DFT results

Crystal & Symmetry & Functional & Result \\
\hline
tetragonal CuPdSr2N & P4/mmm, No. 123 & r²SCAN & nearest neighbours (Cu–N) 1.85 Å; nearest neighbours (Sr–N) 2.65 Å; nearest neighbours (Sr–Pd) 3.23 Å \\
tetragonal Ga2Ta2Hf & P4/mbm, No. 127 & r²SCAN & nearest neighbours (Ga–Ga) 2.48 Å; nearest neighbours (Ta–Ga) 2.65 Å; nearest neighbours (Hf–Ga) 2.78 Å \\
triclinic Ni2Li6O7 & P-1, No. 2 & r²SCAN+U & nearest neighbours (Ni–O) 1.85 Å; nearest neighbours (Li–O) 1.87 Å \\
monoclinic Ba3As2S7 & C2/c, No. 15 & r²SCAN+rVV10 & nearest neighbours (S–S) 2.07 Å; nearest neighbours (As–S) 2.21 Å; nearest neighbours (Ba–S) 3.14 Å \\
tetragonal LaBa3B24 & P4/mmm, No. 123 & r²SCAN & nearest neighbours (B–B) 1.67 Å; nearest neighbours (La–B) 3.08 Å; nearest neighbours (Ba–B) 3.11 Å \\
hexagonal Al5Nb & P6322, No. 182 & r²SCAN & nearest neighbours (Al–Al) 2.79 Å; nearest neighbours (Nb–Al) 2.79 Å \\
monoclinic AuAg3Ca2 & Cm, No. 8 & r²SCAN & nearest neighbours (Ag–Ag) 2.73 Å; nearest neighbours (Ag–Au) 2.73 Å; nearest neighbours (Ca–Au) 3.14 Å; nearest neighbours (Ca–Ag) 3.16 Å \\
monoclinic IrNi8V2 & C2/m, No. 12 & r²SCAN & nearest neighbours (V–Ni) 2.40 Å; nearest neighbours (Ni–Ir) 2.50 Å \\
tetragonal Sn4GaIn10 & I4/m, No. 87 & r²SCAN & nearest neighbours (In–Ga) 2.94 Å; nearest neighbours (In–Sn) 3.09 Å \\
tetragonal SnTlPt6 & P4/mmm, No. 123 & r²SCAN & nearest neighbours (Pt–Pt) 2.82 Å; nearest neighbours (Pt–Sn) 2.82 Å; nearest neighbours (Pt–Tl) 2.86 Å \\
orthorhombic In5Ba2As5 & Pnma, No. 62 & r²SCAN+rVV10 & nearest neighbours (In–As) 2.67 Å; nearest neighbours (Ba–As) 3.31 Å \\
trigonal BiBaCsI6 & P312, No. 149 & r²SCAN+rVV10 & nearest neighbours (Bi–I) 3.09 Å; nearest neighbours (Ba–I) 3.43 Å; nearest neighbours (Cs–I) 3.77 Å \\
hexagonal Bi2VSc6 & P-62m, No. 189 & r²SCAN & nearest neighbours (Sc–V) 2.76 Å; nearest neighbours (Sc–Bi) 3.04 Å \\
C5H3BrOS & P21/c & r²SCAN+rVV10 & nearest neighbours (C–H) 1.08 Å; nearest neighbours (C–O) 1.22 Å; nearest neighbours (C–C) 1.38 Å; nearest neighbours (C–S) 1.70 Å; nearest neighbours (C–Br) 1.88 Å \\
rhombohedral PuBe2TlF8 & R-3, No. 148 & r²SCAN & nearest neighbours (Be–F) 1.48 Å; nearest neighbours (Pu–F) 2.31 Å; nearest neighbours (Tl–F) 2.94 Å \\
orthorhombic CuNiY2 & Amm2, No. 38 & r²SCAN & nearest neighbours (Ni–Cu) 2.60 Å; nearest neighbours (Y–Cu) 2.83 Å; nearest neighbours (Y–Ni) 2.83 Å \\
Y4Sb2PS & P2/m & r²SCAN+rVV10 & nearest neighbours (Y–P) 2.84 Å; nearest neighbours (Y–S) 2.88 Å; nearest neighbours (Y–Sb) 3.01 Å \\
monoclinic Ag4Cu2Ca3 & C2/m, No. 12 & r²SCAN & nearest neighbours (Cu–Ag) 2.58 Å; nearest neighbours (Ca–Ag) 3.07 Å \\
tetragonal PtCoFe & I4mm, No. 107 & r²SCAN & nearest neighbours (Fe–Co) 2.41 Å; nearest neighbours (Fe–Pt) 2.63 Å \\
tetragonal Pt9Mn2Sb & P4/mmm, No. 123 & r²SCAN & nearest neighbours (Mn–Pt) 2.75 Å; nearest neighbours (Pt–Pt) 2.76 Å; nearest neighbours (Pt–Sb) 2.79 Å \\
Y2Ni3 & Cmce & r²SCAN & nearest neighbours (Ni–Ni) 2.42 Å; nearest neighbours (Y–Ni) 2.82 Å \\
rhombohedral HoCa2SbO6 & R3, No. 146 & r²SCAN & nearest neighbours (Sb–O) 1.98 Å; nearest neighbours (Ho–O) 2.18 Å; nearest neighbours (Ca–O) 2.32 Å \\
SrLuGe4N7 & P63mc & r²SCAN & nearest neighbours (Ge–N) 1.82 Å; nearest neighbours (Lu–N) 2.28 Å; nearest neighbours (Sr–N) 3.02 Å \\
CrIr3 & Pm-3m & r²SCAN & nearest neighbours (Cr–Ir) 2.69 Å \\
PtZnSi & Pnma & r²SCAN & nearest neighbours (Pt–Si) 2.39 Å; nearest neighbours (Zn–Zn) 2.60 Å \\
Sr2CaInO & P4/mmm & r²SCAN+rVV10 & nearest neighbours (Ca–O) 2.34 Å; nearest neighbours (Sr–O) 2.64 Å; nearest neighbours (Sr–In) 3.53 Å \\
La2Rh5Sb2 & P4/mmm & r²SCAN & nearest neighbours (Rh–Sb) 2.51 Å; nearest neighbours (La–Rh) 2.97 Å; nearest neighbours (Rh–Rh) 2.97 Å \\
rhombohedral TaZr3Ca4N8 & R-3m, No. 166 & r²SCAN & nearest neighbours (Ta–N) 2.18 Å; nearest neighbours (Zr–N) 2.24 Å; nearest neighbours (Ca–N) 2.45 Å \\
orthorhombic Ge4Te9 & Pca21, No. 29 & r²SCAN+rVV10 & nearest neighbours (Ge–Te) 2.57 Å \\
monoclinic Mg2Ca2As3 & C2/m, No. 12 & r²SCAN & nearest neighbours (As–As) 2.52 Å; nearest neighbours (Mg–As) 2.60 Å; nearest neighbours (Ca–As) 2.96 Å \\
La8AgGa2 & C2/m & r²SCAN & nearest neighbours (La–Ag) 3.12 Å; nearest neighbours (La–Ga) 3.18 Å \\
tetragonal Pt2Zr2La & I4/mmm, No. 139 & r²SCAN & nearest neighbours (Pt–Pt) 2.69 Å; nearest neighbours (Zr–Pt) 2.70 Å; nearest neighbours (La–Pt) 3.56 Å \\